DFT results

| Crystal | Space group | Case | Theory | Remark | Result |
|---|---|---|---|---|---|
| La3N2S | P-3m1 | (11-20) surface, 7.6 Å film | vdW-DF3-opt1 | - | density of states within about 0.2 eV of the Fermi level 0.510 states/eV per atom |
| ScZrZn2 | P4/mmm | - | DFT (PBEsol) | - | density of states within about 0.2 eV of the Fermi level 0.908 states/eV per atom; mean Fermi velocity 2.145 10⁵ m/s; shear modulus (Hill average) 42.63 GPa; Young's modulus (Hill average) 111.8 GPa; elastic constant C11 125.6 GPa; elastic constant C12 83.87 GPa |
| Pd4Au5 | I4/mmm | (100) face, 4.3 Å film | DFT (PBEsol) | doubtful | density of states within about 0.2 eV of the Fermi level 1.003 states/eV per atom |
| K2AgNiBr6 | R-3 | - | DFT (PBEsol) | - | density of states within about 0.2 eV of the Fermi level 0.232 states/eV per atom; spin polarisation near the Fermi level 28.89 %; largest spin moment on one atom 0.635 μB |
| La3Ni4Ga2 | C2/m | (010) surface, 8.4 Å film | vdW-DF2 | - | density of states within about 0.2 eV of the Fermi level 0.883 states/eV per atom |
| Ca4PtAu | P4/mmm | (101) face, 4.0 Å film | mBEEF | - | density of states within about 0.2 eV of the Fermi level 0.697 states/eV per atom |
| Mg5Rh4Pt | P4/mmm | - | DFT (r2SCAN) | - | density of states within about 0.2 eV of the Fermi level 0.438 states/eV per atom |
| TaMo8 | I4/mmm | (110) face, 20.0 Å film | r2SCAN+SOC | - | density of states within about 0.2 eV of the Fermi level 0.630 states/eV per atom |
| BaIr2In5 | Immm | (100) face, 10.9 Å film | BEEF-vdW | - | density of states within about 0.2 eV of the Fermi level 0.563 states/eV per atom |
| MgPdAu6 | I4/mmm | - | hybrid DFT (HSE06) | - | density of states within about 0.2 eV of the Fermi level 0.249 states/eV per atom |
| LiNi2Si | Fm-3m | (110) face, 7.7 Å film | HISS | - | density of states within about 0.2 eV of the Fermi level 0.302 states/eV per atom |
| Ag2Cu5 | R-3m | - | DFT-LDA | - | density of states within about 0.2 eV of the Fermi level 0.285 states/eV per atom |
| MoPd2 | Cmcm | (100) surface, 12.3 Å film | DFT (r2SCAN) | - | density of states within about 0.2 eV of the Fermi level 0.931 states/eV per atom |
| Pt3AuSb8 | R-3 | (0001) face, 7.5 Å film | hybrid DFT (HSE06) | - | density of states within about 0.2 eV of the Fermi level 0.565 states/eV per atom |
| RhPt2Zn | - | (100) film, about 8 Å thick ({110} on the underlying tetragonal axes) | DFT-LDA | - | density of states within about 0.2 eV of the Fermi level 1.027 states/eV per atom; largest spin moment on one atom 0.000 μB |
| Ba3LaO4 | C2/m | (010) face, 7.5 Å film | hybrid DFT (HSE06) | - | density of states within about 0.2 eV of the Fermi level 0.284 states/eV per atom |
| RbO2F2 | C2/m | - | v2-sregTM | - | density of states within about 0.2 eV of the Fermi level 0.862 states/eV per atom |
| Co3Al4 | R3m | - | hybrid DFT (HSE06) | - | density of states within about 0.2 eV of the Fermi level 0.296 states/eV per atom; spin polarisation near the Fermi level -19.36 %; largest spin moment on one atom 1.902 μB |
| Au2GeBi2 | P-1 | (001) face, 9.0 Å film | DFT-LDA | - | density of states within about 0.2 eV of the Fermi level 0.442 states/eV per atom |
| body-centered cubic Ta | - | (311) face, 3.5 Å film | DFT-LDA | - | density of states within about 0.2 eV of the Fermi level 1.479 states/eV per atom |
| TiPdIn | - | slab model of the (10-10) surface, about 8 Å thick, with Ga for the outermost In | DFT (r2SCAN) | - | density of states within about 0.2 eV of the Fermi level 0.810 states/eV per atom |
| ordered ZrIn0.5Al0.5 | I-4m2 | (100) face, 6.2 Å film | HSE12s | - | density of states within about 0.2 eV of the Fermi level 0.879 states/eV per atom |
| CaCuO2 | Cmcm | (001) face, 5.7 Å film | DFT (r2SCAN) | - | density of states within about 0.2 eV of the Fermi level 0.827 states/eV per atom |
| NbNiSi | P4/nmm | (100) face, 7.1 Å film | DFT (PBEsol) | - | density of states within about 0.2 eV of the Fermi level 0.959 states/eV per atom |